| Crystal | Symmetry | Functional | Result |
|---|---|---|---|
| Bi$_{2}$HgI$_{2}$ | R$\bar{3}$m | vdW-DF3-opt2 | crystallographic density D$_{x}$ 8.09 g/cm3; N(E$_{F}$) 0.40 per eV per atom |
| ZnAl | P4/nmm | r2SCAN meta-GGA | crystallographic density D$_{x}$ 5.06 g/cm3; formation energy with respect to competing phases 22 meV per atom; cohesive energy per atom 2.51 eV/atom; N(E$_{F}$) 0.27 per eV per atom |
| LuSbTe | P4/nmm | DFT (PBEsol) | crystallographic density D$_{x}$ 9.00 g/cm3; N(E$_{F}$) 0.22 per eV per atom |
| Bi$_{2}$CdS$_{4}$ | Fd$\bar{3}$m | r²SCAN+D4 | crystallographic density D$_{x}$ 5.85 g/cm3 |